Computed values

hexagonal SmPdP in P6₃/mmc
functional: r²SCAN
interband part of Im ε(ω) at a photon energy of 3 eV: 8.3
interband part of Im ε(ω) at a photon energy of 5 eV: 7.8

orthorhombic BaRhIn₄ in Cmcm
functional: r²SCAN
Ba 5d PDOS at EF (states/eV/Ba atom): 0.52
Rh 4d PDOS at EF (states/eV/Rh atom): 0.46
In 5s PDOS at EF (states/eV/In atom): 0.047
In 5p PDOS at EF (states/eV/In atom): 0.37

tetragonal Co₃IrGa₄ in I4/mmm
functional: r²SCAN
ρλ along the worst axis: 24.0 ×10⁻¹⁶ Ω m²
spin polarisation of the current: 17 %

orthorhombic CoCrO₄ in Pnma
functional: r2SCAN+U
me*: 4.30 mₑ